Calculated properties

When antifluorite Mg₂Ge is calculated with LDA, the volume is 20.8 Å³ per atom.
We ran EAM (force field) on NiPtCu6 (P4/mmm) and found that its volume is 11.6 Å³ per atom.